DFT results

When perovskite SrTiO$_{3}$:Ba (3 Ba_Sr per 4 f.u.) (lowest arrangement found, (111) film at -2% biaxial strain, space group Pm) is calculated with LDA (remark: not checked against measurements; for one orientation of the dopants), the strain-induced energy change ΔE from the zero-stress state is 57.2 meV per formula unit and the mean in-plane stress (positive for tension) is -8.1 GPa. We ran rev-vdW-DF2 on adsorbed SiHN(CH$_{3}$)$_{2}$ on Si-terminated TaSi$_{2}$(10$\bar{1}$2) and found that its smallest bond length between N of the adsorbate and Si of the surface is 1.94 angstrom, its d$_{min}$(Si_ads-Si_surf) is 2.52 angstrom, its smallest bond length between Si of the adsorbate and Ta of the surface is 2.62 angstrom, its C–N bond length in the adsorbate is 1.48 angstrom, its N–Si bond length in the adsorbate is 1.94 angstrom and its Si–H bond length in the adsorbate is 1.51 angstrom. When P on Si's site next to interstitial H in Si2N2O in Cmc21 (charge -2, C1 symmetry) is calculated with RPBE at r2SCAN's lattice (remark: may depend on the cell's size and k-points), the d(H–N) at the defect is 1.081 angstrom and the H...O separation between the hydrogen of the defect and the closest acceptor it points towards is 1.625 angstrom. When bis(ethylcyclopentadienyl)ruthenium adsorbed on a full inhibitor layer of butanal (bound by butanal → C4H7O* + ½ H2; 5.9 per nm²), less one molecule per cell, on bare (110) face of molybdenum (1.54 nm² supercell) is calculated with optB88-vdW//r2SCAN+rVV10 (remark: not checked against measurements), the molecular adsorption energy (negative if bound) is -0.91 eV.